Simulation summary

tetragonal FePd6Sb in No. 123 by DFT-LDA → net magnetic moment μ 0.55 μ_B/atom
trigonal V2ZrS4Te2 in No. 164 by PBEsol+SOC → net magnetic moment μ 0.25 μ_B/atom
tetragonal Sr2NiO3Br in No. 129, lattice parameters set to Sr2NiO3Cl values by r²SCAN → net magnetic moment μ 0.14 μ_B/atom
trigonal Ba2PbMnO6 in No. 164, 120° magnetic spiral by HSE → net magnetic moment μ 0.00 μ_B/atom
tetragonal Ti2WFe3 in No. 123 by BEEF-vdW → net magnetic moment μ 0.30 μ_B/atom
orthorhombic TaV3Au8 in No. 71 by HSE → net magnetic moment μ 0.53 μ_B/atom
Bi2RuAlO6 in R-3m by PBEsol+U → net magnetic moment μ 0.10 μ_B/atom
HfZrIr2Co2In2 in P-4m2, -1.6% biaxial strain in the (001) plane by GGA-PBEsol → net magnetic moment μ 0.23 μ_B/atom